Computed values

Nb2AuGa3 [P63/mmc, #194]
functional: r²SCAN
states at Fermi level with spin-orbit coupling: 0.24 per eV per atom

Ca2Ir3PtGe4 [P-4m2, #115]
functional: r²SCAN
states at Fermi level with spin-orbit coupling: 0.50 per eV per atom

ThScCBi [P4/nmm, #129]
functional: r²SCAN
states at Fermi level with spin-orbit coupling: 0.26 per eV per atom

MnPd7As2Te2 [I4/mmm, #139]
functional: r²SCAN
states at Fermi level with spin-orbit coupling: 0.38 per eV per atom

Sc2MnIr3 [P63/mmc, #194]
functional: r²SCAN
states at Fermi level with spin-orbit coupling: 0.65 per eV per atom
cohesive energy with spin-orbit coupling: 5.91 eV/atom

MgTa2Ir2 [P4/mbm, #127]
functional: r²SCAN
states at Fermi level with spin-orbit coupling: 0.57 per eV per atom
cohesive energy with spin-orbit coupling: 6.40 eV/atom

Y4GaCSb [Cmcm, #63]
functional: r²SCAN
states at Fermi level with spin-orbit coupling: 0.12 per eV per atom

Co2PtTe6 [P-31m, #162]
functional: r²SCAN+rVV10
states at Fermi level with spin-orbit coupling: 0.37 per eV per atom

TiIrO4 [Cmmm]
functional: r²SCAN
states at Fermi level with spin-orbit coupling: 0.45 per eV per atom
cohesive energy with spin-orbit coupling: 5.82 eV/atom

VW4Mo3 [Immm, #71]
functional: r²SCAN
states at Fermi level with spin-orbit coupling: 0.41 per eV per atom

VWMo2 [P4/mmm, #123]
functional: r²SCAN
states at Fermi level with spin-orbit coupling: 0.45 per eV per atom

V4Co2Ir3 [C2/m, #12]
functional: r²SCAN
states at Fermi level with spin-orbit coupling: 0.82 per eV per atom
cohesive energy with spin-orbit coupling: 5.54 eV/atom